{"compound": "NbVFe", "space_group": "Imma, orthorhombic", "system": "-2.4% equibiaxial strain in (010)", "method": "hybrid DFT (HSE06)", "calculated band gap [eV]": 0.0}
{"compound": "Ga₅P₃AsSb", "space_group": "R3m, rhombohedral", "method": "DFT-PBEsol", "lowest optical phonon at the zone centre (negative if imaginary) [cm⁻¹]": 39.21, "mean lattice thermal conductivity at 300 K [W/(m K)]": 18.18, "lattice thermal conductivity across the c axis at 300 K [W/(m K)]": 22.21, "mean lattice thermal conductivity at 300 K with a single isotope of each element [W/(m K)]": 18.65}
{"compound": "Ta₂PtCu₃", "space_group": "R-3m, rhombohedral", "system": "in the unit cell of Ta₂PtAl₃", "method": "EAM (force field)", "remark": "doubtful: it relaxed to a cell whose proportions differ from the given one's by over 8%; without LO-TO splitting", "highest zone-center phonon frequency [cm⁻¹]": 267}
{"compound": "PbGeSn₂S₃Se", "space_group": "Pm, monoclinic", "method": "DFT-PBEsol", "formation energy [eV per atom]": -0.4}
{"compound": "ScSbSeTe₂", "space_group": "C2/m, monoclinic", "method": "r2SCAN+D3(BJ)", "mean electron effective mass [electron masses]": 0.55}
{"compound": "Ta4WMo", "space_group": "P4/mmm", "method": "PET-MAD-S 1.6 (machine-learned potential)", "formation energy [eV per atom]": -0.1}
{"compound": "barium hexafluorosilicate (BaSiF₆)", "space_group": "R-3m, rhombohedral", "system": "+1% axial strain in the [0001] direction", "method": "DFT-PBEsol", "calculated smallest direct gap [eV]": 7.618}
{"compound": "Zr₂VIn₃", "space_group": "R-3m, rhombohedral", "system": "in the unit cell of Zr₂VAl₃", "method": "DFT-PBEsol", "remark": "without LO-TO splitting", "highest zone-center phonon frequency [cm⁻¹]": 427}
{"compound": "Ga₃AlN₂Sb₂", "space_group": "Cmm2, orthorhombic", "system": "in the unit cell of Ga₃AlN₂As₂", "method": "DFT (LDA)", "calculated band gap [eV]": 0.0}
{"compound": "Zn₆TiO₈", "space_group": "Fm-3m, cubic", "system": "-0.75% axial strain in the [111] direction", "method": "hybrid DFT (HSE06)", "calculated band gap [eV]": 3.3}
{"compound": "MgSrCu₂", "space_group": "P6₃/mmc, hexagonal", "method": "hybrid DFT (HSE06)", "remark": "doubtful: it includes the strain energy of another functional's geometry", "formation energy [eV per atom]": -0.1}
{"compound": "Sr₂Mg₃O₅", "space_group": "Immm, orthorhombic", "system": "+1.6% strain along [001], no Poisson relaxation", "method": "DFT (r2SCAN)", "lowest optical phonon at the zone centre (negative if imaginary) [cm⁻¹]": -87.41, "mean electronic relative permittivity": 3.440, "long-wavelength refractive index (mean over directions)": 1.855}
{"compound": "Hf2GaO", "space_group": "Cm", "method": "DFT-PBEsol", "volume [Å³ per atom]": 15}
{"compound": "Ba₂AsI", "space_group": "R-3m, rhombohedral", "method": "DFT-PBEsol", "highest zone-centre vibration of the computed cell [cm⁻¹]": 135.7}
{"compound": "Al₂PAsO₈", "space_group": "Cmmm, orthorhombic", "system": "+1.2% [001]/[100] shear strain", "method": "hybrid DFT (HSE06)", "calculated smallest direct gap [eV]": 4.133, "energy relative to the unstrained cell [meV/atom]": 0.941, "shear stress [GPa]": 2.980}
{"compound": "CaAsPN4", "space_group": "Cc", "method": "BEEF-vdW", "energy of mixing from CaP2N4 and CaAs2N4 in the Cc structure [meV/atom]": 14.38}
{"compound": "LiBa4AuC2O10", "space_group": "I-42m", "method": "DFT-PBEsol", "hole mass (harmonic mean over directions) [m_e]": 3.994, "shear modulus (Hill average) [GPa]": 33.19, "Young's modulus (Hill average) [GPa]": 86.59, "elastic constant C11 [GPa]": 143.0, "elastic constant C12 [GPa]": 46.23}
{"compound": "scandium niobate (ScNbO₄)", "space_group": "C2/m, monoclinic", "method": "DFT-PBEsol", "formation energy [eV per atom]": -3.1}
{"compound": "RhSn₂", "space_group": "Fm-3m, cubic", "method": "DFT (r2SCAN)", "lattice constant a [Å]": 6.346, "density [g/cm³]": 8.844, "mean distance to the nearest neighbour [Å]": 2.748, "shortest distance from Sn to its first shell of neighbours [Å]": 2.748, "longest distance from Sn to its first shell of neighbours [Å]": 2.748, "experiment": "RhSn2 (CoGe2 type): density 9.39 g/cm³ (low-temperature form)"}
{"compound": "InScCu₂O₂Te₂", "space_group": "P4mm, tetragonal", "system": "at a pressure of 10 GPa", "method": "DFT-PBEsol", "density of states within about 0.2 eV of the Fermi level [states/eV per atom]": 0.202}
{"compound": "CuAg3Br4Cl4", "space_group": "C2/m", "method": "HSE06+D3(BJ)", "remark": "doubtful", "energy of mixing from AgBrCl and CuBrCl in the P2/m structure [meV/atom]": -35.20}
{"compound": "AlGaNP", "space_group": "P1", "method": "HSE06+D3(BJ)", "formation energy [eV per atom]": -0.5}
{"compound": "TiNb₂", "space_group": "Fd-3m, cubic", "method": "DFT (r2SCAN)", "density [g/cm³]": 6.937, "mean distance to the nearest neighbour [Å]": 2.860, "lattice constant a [Å]": 7.649, "mean distance from the Nb site to its 6 nearest neighbours [Å]": 2.704}
{"compound": "Sr₂AlAsO₆", "space_group": "Fm-3m, cubic", "system": "+2% axial strain in the [111] direction", "method": "hybrid DFT (HSE06)", "calculated band gap [eV]": 3.1}